DFT results

Q: What does r2SCAN+D3(BJ) give for FeTaTe3 (P21/m)?
A: The DOS within ~0.4 eV of E_F is 0.506 states/eV per atom, the spin polarization near the Fermi level is -35.73 % and the largest atomic spin magnetic moment is 2.731 μB.

Task: estimate the hybrid DFT (HSE06) result for Y3LuZn2In2 (I4mm).
Answer: DOS within ~0.4 eV of E_F 0.490 states/eV per atom, shear modulus (VRH average) 39.70 GPa, VRH Young's modulus 98.36 GPa, highest phonon frequency at q = 0 for the cell used in the calculation 182.3 cm^-1, mixing enthalpy with respect to P4/mmm Y2ZnIn and P4/mmm Lu2ZnIn -0.356 meV/atom and ν_VRH 0.239

Task: estimate the DFT (LDA) result for TaV5Se4 (Cmmm).
Answer: DOS within ~0.4 eV of E_F 0.868 states/eV per atom

Task: estimate the HISS result for TiRh2 (P2/m).
Answer: DOS within ~0.4 eV of E_F 0.426 states/eV per atom